{"formula": "amorphous In-Ga-Zn oxide (In:Ga:Zn = 2:2:1)", "case": "O atom (neighbours Ga at 1.81 Å (which has 4 O), Zn at 2.00 Å (5 O), In at 2.15 Å (6 O), In at 2.51 Å (6 O)), defect-free, quenched sample 8", "xc": "r2SCAN ΔSCF", "remark": "not checked against measurements; a learned potential made the glass", "E_B(O 1s) − ⟨E_B(O 1s, defect-free film)⟩ [eV]": -0.12}
{"formula": "loss of one H atom from adsorbed C2H2 to the Rh(211) surface, leaving CHC* and H*", "xc": "optB88-vdW//rev-vdW-DF2", "remark": "not checked against measurements", "reaction energy with each species adsorbed separately [eV]": -0.37}
{"formula": "gas-phase dissociative ionization e⁻ + GeHMeCl → GeMeCl + H⁺ + 2 e⁻", "xc": "PBE0-D3(BJ)//ωB97X-D3(BJ)", "remark": "not checked against measurements", "E_th (thermochemical, 0 K) [eV]": 15.48}
{"formula": "amorphous SiO2 with 4.1 Si-CH3 per nm²", "case": "etch step (*O)3Si(CH3) + HCl(g) → (*O)3SiCl + CH4(g) (HCl replacing CH3), at the Si that starts bonded to O at 1.61, O at 1.64, O at 1.66 and C at 1.84 Å, whose 1.84 Å bond breaks, 1.45 nm² cell", "xc": "HSE06-D3(BJ)//r2SCAN+rVV10 with a ωB97M-V cluster correction", "remark": "r2SCAN+rVV10 missed its lab check on barriers; may include the release of crowding strain; one patch of a glass that a learned potential made; one site of one small amorphous model", "reaction barrier measured from the adsorbed initial state [eV]": 2.39, "transition-state energy relative to the separated reactants [eV]": 2.02, "reverse barrier from the adsorbed products [eV]": 3.24}
{"formula": "one Ag atom on free-standing single-layer h-BN with one missing B atom, under 2% biaxial tensile strain", "xc": "rev-vdW-DF2 on r2SCAN+rVV10 geometries", "remark": "not checked against measurements; assumes that the spin changes freely; leaving the opening costs more", "cross-layer diffusion barrier starting at the landing site [eV]": 1.06}
{"formula": "Pt_4 cluster on the clean wurtzite ZnO(10-10) surface", "case": "lowest-energy 3D or upright configuration", "xc": "r2SCAN+rVV10", "shortest Pt-Pt internuclear distance in the cluster [Å]": 2.47, "nearest-neighbor distance to a surface O atom [Å]": 2.10, "overall charge state of the cluster from Bader charge analysis [e]": -0.05, "net spin magnetization of the cluster by Hirshfeld partitioning [Bohr magnetons]": 1.9, "cluster adhesion energy referenced to the unrelaxed gas-phase cluster in its supported shape (positive means bound) [eV]": 6.55}
{"formula": "gas-phase reaction Cr(C6H6)(CO)3 → Cr(CO)3 + C6H6", "xc": "a collision-limit estimate on ωB97M(2)//PBE0-D3(BJ)", "remark": "not checked against measurements; far from the other functionals; a ground state's spin is unsure", "common logarithm of an upper bound on the high-pressure-limit rate constant in s⁻¹ at 200 °C": -27.4, "common logarithm of an upper bound on the high-pressure-limit rate constant in s⁻¹ at 300 °C": -18.9, "common logarithm of an upper bound on the high-pressure-limit rate constant in s⁻¹ at 400 °C": -12.9}
{"formula": "gas-phase EI fragmentation FCN + e⁻ → [CF]⁺ + N + 2e⁻", "case": "parent molecule: cyanogen fluoride", "xc": "ωB97M-V//ωB97X-D3(BJ)", "E_th (thermochemical, 0 K) [eV]": 16.34}
{"formula": "adsorbed Al(CH3)3 on NiAl(110) (mixed Al/Ni termination, CH3 precoverage 5.3 nm⁻²)", "case": "surface cell area 0.94 nm²", "xc": "rev-vdW-DF2", "total net Bader charge summed over the adsorbate atoms [e]": -0.14, "Δφ on adsorption [eV]": 0.17, "harmonic ν_max of the adsorbate [cm-1]": 3033}
{"formula": "amorphous oxide with a metal composition of In:Ga:Zn = 1:3:2", "case": "O atom (bonded to 1 In, 1 Ga and 1 Zn at 1.83 to 2.09 Å), defect-free quenched configuration #3", "xc": "r2SCAN with semicore states", "remark": "such values missed their lab check; a learned potential made the glass", "¹⁷O quadrupolar coupling constant C_Q [MHz]": 5.25}
{"formula": "dissociative electron ionisation of an isolated Mo(C2H4)(CO)5 molecule into Mo(CO)5⁺, neutral C2H4 and 2 outgoing electrons", "xc": "r2SCAN-D4//ωB97X-D3(BJ)", "remark": "not checked against measurements", "E_th (thermochemical, 0 K) [eV]": 9.68}
{"formula": "amorphous Si3N4 with 4.3 NH2 and 4.3 NH per nm²", "case": "reaction N-H* + Ru(EtCp)2 → N-Ru(EtCp)* + EtCpH (Ru(EtCp)2 = bis(ethylcyclopentadienyl)ruthenium) at a full inhibitor layer of acetic acid (bound by AcOH + NH2* → C2H3O2* + NH3; 4.3 per nm²), less one molecule per cell,, 1.16 nm² cell", "xc": "r2SCAN+rVV10", "remark": "a spectator ligand has slipped on or left its metal; an unconfirmed saddle; one patch of a glass that a learned potential made; the slab has a lower form", "atoms-in-molecules (AIM) charge of the reacting N atom at the transition state [e]": -1.95, "atoms-in-molecules (AIM) charge of the reacting H atom at the transition state [e]": 0.14, "atoms-in-molecules (AIM) charge of the reacting Ru atom at the transition state [e]": 0.79, "atoms-in-molecules (AIM) charge of the reacting C atom at the transition state [e]": -0.13}
{"formula": "amorphous oxide with a metal composition of In:Ga:Zn = 2:1:2", "case": "H atom (neighbours In at 1.70 Å (which has 4 O), In at 2.11 Å (5 O); nearest O at 2.26 and 2.40 Å) at an O vacancy holding one H (charge -1; as H on metal; the missing O was bonded to 3 In and 1 Ga; nearest metals Ga at 1.6 Å, In at 2.2 Å, In at 2.4 Å, In at 2.5 Å and Ga at 3.4 Å)", "xc": "LAK on r2SCAN geometries", "remark": "such values missed their lab check, which had only other elements; a learned potential made the glass; it may ionize in a larger cell; metals trap two of the electrons, and in HSE06 such forms are almost never as stable as charge +1; includes a lasting rearrangement of the glass", "electric quadrupole coupling constant C_Q of the ²H nucleus [MHz]": 0.074, "quadrupolar asymmetry parameter η_Q": 0.13}
{"formula": "the gas-phase dissociation POF → PO + F", "xc": "B2GP-PLYP-D3(BJ)//ωB97X-D3(BJ)", "remark": "not checked against measurements", "dissociation energy at 0 K [eV]": 5.52}
{"formula": "bond cleavage in adsorbed CH3NCH2 yielding CH2NCH2* + H* on the Mo/Si termination of tetragonal MoSi2(110)", "xc": "harmonic transition-state theory on RPBE//rev-vdW-DF2", "lg(k_fwd/s⁻¹) at 200 °C": 3.2, "lg(k_fwd/s⁻¹) at 300 °C": 4.9, "lg(k_fwd/s⁻¹) at 400 °C": 6.1, "base-10 logarithm of the per-site reverse rate constant in s⁻¹ at 300 °C and unit coverages": 8.8, "common logarithm of the reaction probability per molecule striking the surface from the gas at 300 °C": -4.9}
{"formula": "the gas-phase reaction TeH(nPr) → Te + C3H8", "xc": "r2SCAN-D4//PBE0-D3(BJ)", "remark": "not checked against measurements; the products need a change of spin", "single-step enthalpy barrier at 298 K [kJ/mol]": 153.2}